Calculated properties

intermetallic IrRuCuAl in F-43m by N12 → elastic stiffness c44 144.8 GPa, VRH Poisson's ratio 0.316, longitudinal sound velocity vl (polycrystalline) 5.377 km s⁻¹, polycrystalline shear wave velocity 2.788 km s⁻¹, θD from the mean sound velocity 395.0 K
WV3C4 in Amm2 by r2SCAN meta-GGA → formation energy per atom 0.05 eV/atom